First-principles data

r²SCAN run on orthorhombic barium thorium oxide (Ba2ThO4) (Pbam), (110) slab finished: surface energy γ = 0.73 J/m2
r2SCAN+rVV10 run on anti-Ruddlesden-Popper Sr4P2O (I4/mmm), (101) surface finished: surface energy γ = 0.76 J/m2